At the PBEsol level, Fe3IrSi4 (space group R3) shows a near-Fermi-level density of states (DOS, window half-width ≈ 0.2 eV) of 0.709 states/eV per atom, a spin polarization P close to the Fermi level of 32.79 % and a highest spin moment of any atom of 0.408 Bohr magnetons.
At the rVV10 level, Fe3Co3Pd4 (space group P3m1) shows a near-Fermi-level density of states (DOS, window half-width ≈ 0.2 eV) of 1.055 states/eV per atom, a spin polarization P close to the Fermi level of -55.14 % and a highest spin moment of any atom of 2.770 Bohr magnetons.
According to v2-sregTM, BaMgCu2P2 (space group P-3m1) has a near-Fermi-level density of states (DOS, window half-width ≈ 0.2 eV) of 0.109 states/eV per atom.
According to r2SCAN, Rb2BaPtO4 (space group I-4m2) (remark: doubtful: a missing or small moment may come from starting with too little spin, or none) has a near-Fermi-level density of states (DOS, window half-width ≈ 0.2 eV) of 1.387 states/eV per atom.